formula; case; theory; remark; energy of the transition state less that on the clean surface, both relative to the gas [eV]
reaction Pt(CH2CHCH2)2* → Pt(CH2CHCH2)* + CH2CHCH2* on Si-terminated PtSi(011) (axes b < a < c) precovered with 3.8 N(CH3)2 per nm²; simulation cell of 1.58 nm² in the surface plane; rev-vdW-DF2; "this method missed its lab check on clean surfaces' barriers; it binds differently on the clean surface"; 1.74
the reaction Ru(cymene)(tmm)* + O* → Ru(CH2C(CH)CH2)(cymene)* + OH* on Ru(0001) precovered with 7.5 O per nm²; 1.59 nm² cell, cymene: p-cymene, tmm: trimethylenemethane; optB88-vdW//rev-vdW-DF2; "the same calculation in rev-vdW-DF2 missed its lab check on clean surfaces' barriers; the clean surface's cell may differ in width"; 0.42
N2O* dissociation into N2* + O* on the Rh(111) surface at an acac coverage of 1.9 nm⁻²; 1.57 nm² cell, acac: acetylacetonate; RPBE//rev-vdW-DF2; the clean surface's cell may differ in width; 0.13
reaction MoH2Cp2* → MoH2(Cp)* + (Cp)* on Si-terminated tetragonal MoSi2(112) precovered with 4.8 CH3 per nm²; simulation cell of 1.65 nm² in the surface plane; RPBE//rev-vdW-DF2; "the surface itself rearranges; the layer rearranges into a higher form than its reference, and a lower one may exist; DFT didn't follow the whole path; it binds differently on the clean surface; the clean surface's value is doubtful"; 3.59
HCOOH* dissociation into CHOH* + O* on the Ir(111) surface at an acac coverage of 1.9 nm⁻²; 1.61 nm² cell, acac: acetylacetonate; r²SCAN+rVV10//rev-vdW-DF2; "the same calculation in rev-vdW-DF2 missed its lab check on clean surfaces' barriers; the clean surface's cell may differ in width"; 0.03
the reaction Ni(acac)2* → Ni(acac)* + acac* on Ni/Si-terminated NiSi(111) precovered with 7.8 Ni per nm²; 1.54 nm² cell, acac: acetylacetonate; optB88-vdW//rev-vdW-DF2; "the same calculation in rev-vdW-DF2 missed its lab check on clean surfaces' barriers; the surface itself rearranges; DFT didn't follow the whole path; the clean surface's value is doubtful; it binds differently on the clean surface"; 0.37
the reaction SiCl4* → SiCl3* + Cl* on Ni-terminated δ-Ni2Si(100) (axes b < a < c) precovered with 3.8 SiCl per nm²; 1.05 nm² cell; optB88-vdW//rev-vdW-DF2; "the same calculation in rev-vdW-DF2 missed its lab check on clean surfaces' barriers; the saddle is mainly another motion than the bond's breaking; the clean surface's value is doubtful"; 0.01
reaction Si3H8* → SiH3SiH2SiH2* + H* on Si-terminated CoSi2(111) precovered with 0.7 iPr-dad per nm²; 1.49 nm² cell, iPr-dad: 1,4-diisopropyl-1,4-diazabutadiene; optB88-vdW//rev-vdW-DF2; "the same calculation in rev-vdW-DF2 missed its lab check on clean surfaces' barriers; the clean surface's cell may differ in width; the clean surface's value is doubtful"; 0.05
reaction Ru(acac)3* + H* → Ru(acac)2* + Hacac* on Al-terminated RuAl(100) precovered with 11.2 H per nm²; 1.61 nm² cell, Hacac: acetylacetone (enol), acac: acetylacetonate; RPBE//rev-vdW-DF2; "the barrier may be far too high, as the path may not begin at the reactant's lowest pose; a lower path, on which other bonds change too, may exist; the clean surface's value is doubtful; only an estimate, as no saddle converged; the clean surface's cell may differ in width; it binds differently on the clean surface"; 1.46
dissociation of adsorbed SiH3N(CH3)2 into adsorbed N(CH3)2 and SiH3 on Si-terminated NbSi2(10-12) with 9.1 preadsorbed Cl atoms per nm²; simulation cell of 1.53 nm² in the surface plane; RPBE//rev-vdW-DF2; "the layer has a lower arrangement that the search missed; the surface itself rearranges; the layer rearranges into a higher form than its reference, and a lower one may exist; the search may have missed a lower arrangement of the layer; may include a further rebuilding of the surface; it binds differently on the clean surface"; 2.61
Mo((CH3)3CN)2Cl2* → Mo(CH3C(CH2)(CH3)N)((CH3)3CN)Cl2* + H* on Mo(110) with 11.4 Si nm⁻² preadsorbed; simulation cell of 1.75 nm² in the surface plane; rev-vdW-DF2; "this method missed its lab check on clean surfaces' barriers; the surface itself rearranges; the clean surface was searched harder than the layer"; 4.07
MoBr4(a) → MoBr3(a) + Br(a) on Si-terminated Mo3Si(110) predosed to a coverage of 5.9 I atoms/nm²; simulation cell of 1.35 nm² in the surface plane; r²SCAN+rVV10//rev-vdW-DF2; "the same calculation in rev-vdW-DF2 missed its lab check on clean surfaces' barriers; the clean surface was searched harder than the layer; it binds differently on the clean surface"; 3.30